Simulation summary

crystal  symmetry  functional  remark  net spin moment [Bohr magnetons per atom]
BeHfN2  #156  PBE  -  0.0
RbMn(OH)4  #2  r2SCAN+rVV10  -  0.0
Ca2FeZrO6  #14  r2SCAN+U  -  0.0
trirutile Ta2VO6  -  PBE  -  0.0
Sr2TiReO6  #123  r2SCAN+U  -  0.0
CsRbCl2  #166  PBE  -  0.0
SrCO3  P212121  r²SCAN  -  0.0
CaIn2P2  #194  PBE  -  0.0
LiCaP  #62  LAK  -  0.0
ErNiB2  #62  PBE  4f moments left out  0.0
Gd3ScO6  #148  r²SCAN  -  0.0
Au3InCl6  #148  HSEsol  -  0.0